DFT results

Calculations on Au$_2$Y (Imma) (treated as non-magnetic) with PBE yield a volume per atom of 22.0 Å³ per atom.
With r²SCAN, we obtain for Rb2BaCrSe4 (Fmm2) a net magnetization of 0.00 μB/atom.
With r²SCAN, we obtain for Al$_3$HfTi$_5$ (P-6m2) a net magnetization of 0.00 μB/atom.
Calculations on Cl$_3$NiTl (Pm-3m) with PBE0 yield a heat of formation of -1.15 eV per atom.